Calculated properties

* Nb2Co2SiGe (space group P-4m2): DFT (PBEsol) bulk modulus 204 GPa
* ZrTaTi6 (space group Amm2): r2SCAN meta-GGA bulk modulus 121 GPa